{"compound": "Lu2S3", "space_group": "Pnma", "system": "-1% uniaxial strain along [001]", "method": "DFT (r2SCAN)", "average electron effective mass [m_e]": 0.43}
{"compound": "Hf4Rh4Sb3As", "space_group": "P-43m", "method": "DFT (PBEsol)", "remark": "doubtful", "average electron effective mass [m_e]": 0.32}
{"compound": "Al5P2AsSb2", "space_group": "R3m", "system": "R3m order with 21% unlike pairs", "method": "DFT (r2SCAN)", "average electron effective mass [m_e]": 0.38}
{"compound": "rhombohedral PbCdTe2", "space_group": "R3m, rhombohedral", "method": "DFT (LDA)", "average electron effective mass [m_e]": 0.39}
{"compound": "monoclinic Cs2SiS3", "space_group": "C2/m, monoclinic", "system": "+2% [100] uniaxial strain", "method": "EV93", "average electron effective mass [m_e]": 1.49}
{"compound": "cubic Ba3GeO5", "space_group": "P-43m, cubic", "method": "DFT (PBEsol)", "average electron effective mass [m_e]": 0.40}
{"compound": "hexagonal CsRbNaAs", "space_group": "P6_3mc, hexagonal", "system": "pressure: 4 GPa", "method": "hybrid DFT (HSE06)", "average electron effective mass [m_e]": 0.19}
{"compound": "rhombohedral LaInS2", "space_group": "R-3m, rhombohedral", "system": "(0001) in-plane biaxial strain of +3%", "method": "DFT (PBEsol)", "average electron effective mass [m_e]": 0.89}
{"compound": "triclinic C4H5NO4Se", "space_group": "P-1, triclinic", "system": "using the C4H5NO4S cell parameters", "method": "rVV10", "remark": "doubtful", "average electron effective mass [m_e]": 1.76}
{"compound": "Ca3SiO5", "space_group": "I4/mcm", "method": "MVS", "average electron effective mass [m_e]": 1.34}
{"compound": "Mo3S2Se4", "space_group": "Cm", "method": "GFN1-xTB (tight binding)", "remark": "doubtful", "average electron effective mass [m_e]": 0.85}
{"compound": "monoclinic Cu2ZnSiS3Te", "space_group": "Cc, monoclinic", "method": "DFT (r2SCAN)", "average electron effective mass [m_e]": 0.24}
{"compound": "monoclinic C7H4NiO2S7", "space_group": "C2/c, monoclinic", "method": "rVV10", "average electron effective mass [m_e]": 4.48}
{"compound": "As2SnTeSe4", "space_group": "P1", "system": "on the lattice of Sb2SnTeSe4", "method": "DFT (r2SCAN)", "remark": "doubtful", "average electron effective mass [m_e]": 0.65}
{"compound": "hexagonal As2O3", "space_group": "P6_3mc, hexagonal", "method": "TM", "average electron effective mass [m_e]": 0.67}
{"compound": "triclinic C12H10Br2CdN2O4", "space_group": "P-1, triclinic", "method": "r2SCAN+D3(BJ)", "remark": "doubtful", "average electron effective mass [m_e]": 6.55}
{"compound": "Sn5Ge3O8", "space_group": "P4mm", "system": "-0.75% biaxial strain in the (001) plane", "method": "r2SCAN+rVV10", "remark": "doubtful: the gap is so narrow that the bands may be inverted", "average electron effective mass [m_e]": 0.25}
{"compound": "tetragonal Re2AlGaSi2", "space_group": "I-4m2, tetragonal", "method": "LAK", "average electron effective mass [m_e]": 0.50}
{"compound": "rhombohedral In3GaSe3S", "space_group": "R3m, rhombohedral", "system": "+2.4% shear, axes [11-20] and [0001]", "method": "r2SCAN+D3(BJ)", "average electron effective mass [m_e]": 0.13}
{"compound": "orthorhombic Bi2GeO5", "space_group": "Cmc2_1, orthorhombic", "system": "-2.4% [010] uniaxial strain", "method": "DFT (r2SCAN)", "average electron effective mass [m_e]": 0.52}
{"compound": "rhombohedral Pb4SrTe5", "space_group": "R-3m, rhombohedral", "method": "DFT (r2SCAN)", "average electron effective mass [m_e]": 0.20}
{"compound": "hexagonal WSe2", "space_group": "P-6m2, hexagonal", "system": "+1.8% shear, axes [11-20] and [1-100]", "method": "rev-vdW-DF2", "remark": "doubtful", "average electron effective mass [m_e]": 0.51}
{"compound": "cubic Ba2CeSnO6", "space_group": "Fm-3m, cubic", "method": "HISS", "average electron effective mass [m_e]": 2.96}
{"compound": "C6H6N2O2", "space_group": "Pna21", "system": "at 2 GPa", "method": "r2SCAN+D3(BJ)", "remark": "doubtful: two programs disagree under rVV10", "average electron effective mass [m_e]": 2.63}
{"compound": "LuOBr", "space_group": "Pmmn", "system": "on the lattice of ScOBr", "method": "r2SCAN+D3(BJ)", "average electron effective mass [m_e]": 0.70}
{"compound": "AgPO3", "space_group": "R-3", "system": "on the lattice of AgVO3", "method": "DFT (PBEsol)", "remark": "doubtful: the gap is so narrow that the bands may be inverted", "average electron effective mass [m_e]": 0.22}
{"compound": "Sr3Pb2O7", "space_group": "I4/mmm", "method": "DFT (PBEsol)", "average electron effective mass [m_e]": 0.29}
{"compound": "3R-WS2", "space_group": "R3m, rhombohedral", "method": "DFT (r2SCAN)", "average electron effective mass [m_e]": 0.57}
{"compound": "C6H6Te6", "space_group": "P21/c", "method": "HSE06+D3(BJ)", "average electron effective mass [m_e]": 2.03}
{"compound": "orthorhombic BaSnS3", "space_group": "Cmcm, orthorhombic", "method": "HLE17", "remark": "doubtful: the gap is so narrow that the bands may be inverted", "average electron effective mass [m_e]": 0.21}
{"compound": "orthorhombic Sr4TaNbN2O6", "space_group": "Amm2, orthorhombic", "method": "DFT (PBEsol)", "remark": "doubtful", "average electron effective mass [m_e]": 0.29}
{"compound": "tetragonal SnZrO3", "space_group": "P4mm, tetragonal", "system": "+1% [110] uniaxial strain", "method": "DFT (PBEsol)", "average electron effective mass [m_e]": 0.34}